Simulation summary

r²SCAN with HSE06 band edges gives interstitial Hf in pyrochlore La2Hf2O7 (Fd-3m) (remark: further charges may be stable) a unpaired electrons (charge +4) of 0.00, a unpaired electrons (charge +3) of 1, a unpaired electrons (charge +2) of 2 and a unpaired electrons (charge -2) of 0.00.
HSE06 predicts that N on the Te site in WMoTe2Se2 (P-6m2) has a transition level above valence band (0/-1) of 0.78 eV and a transition level below conduction band (0/-1) of 0.28 eV.